Computed values

| crystal | space group | system | functional | remark | defect formation energy [eV] |
|---|---|---|---|---|---|
| tantalum niobium molybdenum selenide (Ta2Nb2MoSe10) | R3m | neutral Se vacancy (site 2 of 10), 45-atom cell, from the pure elements | PET-OMat-S (machine-learned potential) | doubtful: it includes the strain energy of another functional's geometry | 2.66 |